r2SCAN+rVV10 predicts that the reaction Zr-O-H* + ZrCl4 → Zr-O-ZrCl3* + HCl (next cycle's ligand exchange; following O-H* + ZrCl4 → O-ZrCl3* + HCl and then O-ZrCl3* + H2O → O-ZrCl2(OH)* + HCl and then O-ZrCl2(OH)* + H2O → O-ZrCl(OH)2* + HCl and then O-ZrCl(OH)2* + H2O → O-Zr(OH)3* + HCl; the grafted Zr is bonded to one O and one OH of the surface) on (101) face of α-cristobalite (SiO2) bearing 4.9 single silanols (≡Si–OH) per square nanometre (in-plane supercell area of 1.63 nm²) (remark: charges from the smooth valence density) has an effective Bader charge at the TS geometry of the O atom taking part in the reaction of -1.26 e, an effective Bader charge at the TS geometry of the H atom taking part in the reaction of 0.44 e, an effective Bader charge at the TS geometry of the Zr atom taking part in the reaction of 2.49 e and an effective Bader charge at the TS geometry of the Cl atom taking part in the reaction of -0.44 e.
r2SCAN+rVV10 predicts that the reaction O-H* + HfCp(NMe2)3 → O-Hf(C5H5)(NMe2)2* + HNMe2 (first ligand exchange) on hydroxylated monoclinic ZrO2 (-111) with a bridging OH density of 4.5 nm⁻² (in-plane supercell area of 1.33 nm²) (remark: charges from the smooth valence density) has an effective Bader charge at the TS geometry of the O atom taking part in the reaction of -1.32 e, an effective Bader charge at the TS geometry of the H atom taking part in the reaction of 0.57 e, an effective Bader charge at the TS geometry of the Hf atom taking part in the reaction of 2.37 e and an effective Bader charge at the TS geometry of the N atom taking part in the reaction of -1.27 e.